| Crystal | System | Functional | Remark | ΔH(298 K) relative to separated reactants [kJ/mol] |
|---|---|---|---|---|
| reactant complex of the gas-phase reaction HfCpCl3 + Si(OH)(OSiH3)3 → HfCp(OH)Cl2 + SiCl(OSiH3)3 | singlet; second reactant: a molecular model of a lone silanol; surface modeled: silica | ωB97M-V//ωB97X-D3(BJ) | not checked against measurements | -65.9 |
| pre-reaction adduct of MoO$_{2}$Br$_{2}$ and Si(NH$_{2}$)$_{4}$ on the gas-phase pathway to MoO(OSi(NH$_{2}$)$_{3}$)(NH$_{2}$)Br$_{2}$ | singlet; second reactant: a molecular model of an amino group; surface modeled: silicon nitride | PBE0-D3(BJ)//ωB97X-D3(BJ) | not checked against measurements | -104.3 |
| reactant complex of the gas-phase reaction Si(CH3)2(N(CH3)2)2 + Si(OH)(OSiH3)3 → Si(CH3)2(N(CH3)2)(OSi(OSiH3)3) + HN(CH3)2 | singlet; second reactant: a molecular model of a lone silanol; surface modeled: silica | PBE0-D3(BJ)//ωB97X-D3(BJ) | not checked against measurements | -53.8 |
| product complex for the gas-phase ligand-exchange reaction MoOCl$_{4}$ + AlH(CH$_{3}$)$_{2}$ → MoH(O)Cl$_{3}$ + Al(CH$_{3}$)$_{2}$Cl | spin multiplicity 1 | r2SCAN-D4//ωB97X-D3(BJ) | not checked against measurements | -168.4 |
| the reactant complex of the gas-phase reaction HfCp2Cl2 + HOSiH2OSiH2OH → Hf(OSiH2OSiH2OH)Cp2Cl + HCl | singlet; path: proton relay through the neighboring OH; second reactant: a molecular model of a pair of neighbouring silanols; surface modeled: silica | ωB97M-V//ωB97X-D3(BJ) | not checked against measurements | -46.0 |
| the reactant complex of the gas-phase reaction HfCpCl3 + Si(OH)(NH2)3 → Hf(OSi(NH2)3)Cl3 + CpH | singlet; second reactant: a molecular model of a silanol on nitride; surface modeled: silicon nitride | r2SCAN-D4//ωB97X-D3(BJ) | not checked against measurements | -94.6 |
| intermediate in the gas-phase formation of AlF$_{2}$I and AlFI$_{2}$ from AlF$_{3}$ and AlI$_{3}$ via ligand exchange | singlet spin state, old bonds retained alongside the new | ωB97M-V//ωB97X-D3(BJ) | not checked against measurements | -152.7 |
| the reactant complex of the gas-phase protolysis Ir(acac)(cod) + HCl → Ir(cod)Cl + Hacac | singlet; Hacac: acetylacetone (enol), acac: acetylacetonate, cod: 1,5-cyclooctadiene | PBE0-D3(BJ)//ωB97X-D3(BJ) | not checked against measurements | -40.7 |
| reactant-side complex (gas-phase protolysis, Ir(CH$_{2}$CHCH$_{2}$)(CO)$_{3}$ + HCOOH → Ir(HCOO)(CO)$_{3}$ + CH$_{3}$CHCH$_{2}$) | spin multiplicity 1 | PBE0-D3(BJ)//ωB97X-D3(BJ) | not checked against measurements | -23.8 |
| the reactant complex of the gas-phase ligand exchange MoH2Cp2 + BCl3 → MoHCp2Cl + BHCl2 | singlet | r2SCAN-D4//ωB97X-D3(BJ) | not checked against measurements | -39.2 |
| pre-reactive complex in the gas-phase reaction of C$_{6}$H$_{5}$NH$_{2}$ with Si(OCH$_{3}$)(OSiH$_{3}$)$_{3}$ to give Si(OH)(OSiH$_{3}$)$_{3}$ and C$_{6}$H$_{5}$NHCH$_{3}$ | singlet; second reactant: a molecular model of a methoxy group; surface modeled: silica | PBE0-D3(BJ)//ωB97X-D3(BJ) | not checked against measurements | -31.9 |
| pre-reactive complex in the gas-phase reaction of CH$_{3}$CH$_{2}$OH with Si(O)(OSiH$_{3}$)$_{3}$ to give CH$_{3}$CHOH and Si(OH)(OSiH$_{3}$)$_{3}$ | doublet; second reactant: a molecular model of a non-bridging oxygen, which is an Si-O radical; surface modeled: silica | PW6B95-D3(BJ)//ωB97X-D3(BJ) | not checked against measurements | -39.5 |
| initial complex formed between Co(CO)$_{2}$(NO) and SiH$_{2}$Cl$_{2}$ in the gas phase before the oxidative-addition step that yields CoH(SiHCl$_{2}$)(CO)$_{2}$(NO) | spin multiplicity 1 | r2SCAN-D4//ωB97X-D3(BJ) | not checked against measurements; spin-contaminated | -46.0 |
| prereaction complex for the addition MoO$_{2}$Cl$_{2}$(g) + N$_{2}$H$_{4}$(g) → MoO(NH$_{2}$NH)(OH)Cl$_{2}$(g) | spin multiplicity 1 | PBE0-D3(BJ)//ωB97X-D3(BJ) | not checked against measurements | -83.2 |
| reactant complex of the gas-phase protolysis IrCp(CO)2 + HCOOH → Ir(HCOO)(CO)2 + CpH | spin multiplicity 1 | r2SCAN-D4//ωB97X-D3(BJ) | not checked against measurements | -34.5 |
| exit-channel complex of the gas-phase TaF$_{5}$ + SiH$_{3}$ → TaF$_{4}$ + SiH$_{3}$F abstraction | S = 1/2 | PW6B95-D3(BJ)//ωB97X-D3(BJ) | not checked against measurements; strong spin-orbit coupling is left out | -79.6 |
| an intermediate of the gas-phase ligand exchange RhCl3 + AlI3 → RhCl2I + AlClI2 | singlet, with both the old and the new bonds | PW6B95-D3(BJ)//ωB97X-D3(BJ) | not checked against measurements; a ground state's spin is unsure | -240.6 |
| reactant-side complex (gas-phase protolysis, AlH(CH$_{3}$)$_{2}$ + H$_{2}$O$_{2}$ → Al(CH$_{3}$)$_{2}$(OOH) + H$_{2}$) | spin multiplicity 1 | r2SCAN-D4//ωB97X-D3(BJ) | not checked against measurements | -80.6 |
| intermediate in the gas-phase formation of MoH(O)Cl$_{3}$ and AlH$_{2}$Cl from MoOCl$_{4}$ and AlH$_{3}$ via ligand exchange | singlet spin state, old bonds retained alongside the new | PW6B95-D3(BJ)//ωB97X-D3(BJ) (ωB97X-V for some structures) | not checked against measurements | -96.8 |
| pre-reaction complex of the gas-phase ligand exchange NbF$_{5}$ + SiH$_{2}$Cl$_{2}$ → NbClF$_{4}$ + SiH$_{2}$ClF | spin multiplicity 1 | ωB97M-V//ωB97X-D3(BJ) | not checked against measurements | -25.3 |
| pre-reactive complex in the gas-phase reaction of Al(CH$_{3}$)$_{3}$ with HN(CH$_{3}$)$_{2}$ forming Al(N(CH$_{3}$)$_{2}$)(CH$_{3}$)$_{2}$ and CH$_{4}$ | spin multiplicity 1 | PW6B95-D3(BJ)//ωB97X-D3(BJ) | not checked against measurements | -112.2 |
| product complex of the gas-phase reaction CoCp(CO)2 + SiH(NH2)3 → CoH(CO)2 + Si(NH2)3(cyclo[CHCHCHCHCH]) | singlet; second reactant: a molecular model of a hydride on nitride; surface modeled: silicon nitride | PBE0-D3(BJ)//ωB97X-D3(BJ) (ωB97X-V for some structures) | not checked against measurements | 44.3 |
| pre-reactive complex in the gas-phase reaction of Al(CH3)2Cl with (CH3)2NNH2 forming Al(CH3N(CH3)NH)(CH3)2 and HCl | singlet | PW6B95-D3(BJ)//ωB97X-D3(BJ) | not checked against measurements | -127.7 |
| the reactant complex of the gas-phase ligand exchange RhF6 + BH3 → RhHF5 + BH2F | quartet | PBE0-D3(BJ)//ωB97X-D3(BJ) | not checked against measurements | -208.2 |